DFT results

transition state of chlorine in-diffusion at the silicon-terminated IrSi(011) surface, b<a<c, 1.3 Cl/nm², connecting the ground-state surface site and the ground-state site at depth ≤ 2.15 Å by rev-vdW-DF2 (remark: a whole plane shifted sideways, so it may depend on the slab's size; the saddle leads to a state with a displaced host atom) -> smaller of the two chlorine normal-mode frequencies transverse to the reaction path with the host immobilized 167 cm^-1, upper transverse-mode frequency of chlorine in the rigid-lattice approximation 336 cm^-1
one chlorine atom introduced into the amorphous TiN structure, in one cell, at the most stable site, with nearby atoms Ti 2.37, Ti 2.46, Ti 2.53, Ti 2.61, N 2.67, Ti 2.77 Å away by r2SCAN (remark: a most stable site has a host atom moved to another place, and a lower one may have been missed; a learned potential made the glass) -> lowest of the three normal-mode frequencies of chlorine in a rigid host 242 cm^-1, vibrational wavenumber of Cl in the frozen host (intermediate of three modes) 250 cm^-1, wavenumber of the highest of three localised chlorine modes in a rigid host 328 cm^-1